* ScZn/Si(111): r2SCAN with HSE06 band edges (remark: this method failed its lab check) electron barrier 0.20 eV, hole barrier 0.92 eV
* Au(001)/TiO2-ended SrTiO₃(001) (cubic perovskite type) interface: r2SCAN+rVV10 with HSE06 band edges electron barrier 0.69 eV
* Fm-3m Co(100) on Fd-3m CoAl2O4(100): r2SCAN+rVV10 shortest distance across 1.95 Å, interface dipole -1.36 eV
* LaIr5 on GaN(0001): r2SCAN interface energy 0.21 J/m²
* TaMoN(001) deposited on AlP(110): r2SCAN+rVV10 with HSE06 band edges (remark: this method failed a lab check: a barrier's change between two metals on one substrate) electron barrier 0.86 eV, hole barrier 1.40 eV
* SrHfO₃(010) grown on RuAl(100): r2SCAN+rVV10 (remark: an idealized interface; this method failed its lab check) inverse interface capacitance with relaxed ions 0.0 m²/F, added equivalent oxide thickness with relaxed ions 0.0 Å
* AlGaAs₂(100) [zincblende (110)]/NaBiO₃(0001) junction: r2SCAN+rVV10 with HSE06 band edges valence offset (film less substrate) 2.11 eV, conduction offset (film less substrate) 1.22 eV
* P-3m1 SnSe2(0001) on I4/mmm Ca4P2O(001): r2SCAN+rVV10 work of separation 0.64 J/m², shortest distance across 2.99 Å, interface dipole 1.65 eV
* Nb₅Si₃(110) grown on BaGeO₃(001): r2SCAN+rVV10 shortest distance across 2.13 Å, interface dipole 2.72 eV
* Na₂Se(110)/Ag₂O(110) junction: r2SCAN+rVV10 with HSE06 band edges valence offset (film less substrate) -0.82 eV, conduction offset (film less substrate) 1.10 eV
* bilayer LuOI: r2SCAN+rVV10 work of separation 0.268 J/m², shear stiffness 14.2 GPa/nm, gap between the layers' outermost nuclei 3.288 Å
* crystalline MoTaN2 on amorphous ZrO2 with 2 O/nm² between them: r2SCAN (remark: a learned potential made the glass) work function of the parted electrode 4.748 eV, unrelaxed work of separation 3.845 J/m²